Calculations on an O atom (in H2HfO2; bonded to H and Hf; one of 2 alike) of the adsorbed product of the step O-H* + O-Hf(OH)3* → (O)2Hf(OH)2* + H2O (earlier: HfCl4 binds at O-H and loses Cl as HCl, then H2O replaces the grafted group's Cl with OH, releasing HCl (three times)) on hydroxylated α-Al2O3(0001), with 15.3 bridging OH per nm² (coverage 0.73 per nm²) with r2SCAN on r2SCAN+rVV10 geometries (remark: the product may have lower forms) yield a Bader charge of O (ground state) of -1.34 e, a Bader charge of O (with the core hole, counting its charge) of -0.80 e and an adsorbate's gain of Bader electrons with the core hole (which overstates the charge transfer) of 0.23.
With r2SCAN on r2SCAN+rVV10 geometries, we obtain for a C atom (in C4F4; bonded to 2 C, and to 3 Mo of the surface) of reacted hexafluorobutadiene (split into C4F4 (on Mo) and 2 × F (on Mo)) on bare Mo(110) (coverage 0.89 per nm²) (remark: other products may be lower) a Bader charge of C (ground state) of -0.40 e, a Bader charge of C (with the core hole, counting its charge) of -1.27 e and an adsorbate's gain of Bader electrons with the core hole (which overstates the charge transfer) of 0.92.
With r²SCAN, we obtain for C incorporated on the Cd sublattice (C(Cd)) in zinc-blende cadmium sulphide a distance from the C atom to its nearest neighbour, S (charge +2) of 1.71 Å, a displacement of the C atom from the lattice site (charge +2) of 0.87 Å, a distance from the C atom to its nearest neighbour, S (charge +1) of 1.78 Å, a displacement of the C atom from the lattice site (charge +1) of 0.71 Å, a distance from the C atom to its nearest neighbour, S (charge 0) of 1.69 Å and a displacement of the C atom from the lattice site (charge 0) of 1.94 Å.
Calculations on Si_Sc-V_Sc pair in scandium monosilicide (ScSi) (space group No. 63) with RPBE (remark: not checked against measurements; its lowest form is 2 × Sc vacancy plus Si interstitial) yield a binding energy (positive if they attract) (2 × Sc vacancy and Si interstitial) of 2.52 eV.